LDA predicts that C3H20N4S10 in Fmm2, orthorhombic (pressure: 1.5 GPa) has a calculated VBM–CBM gap of 1.44 eV.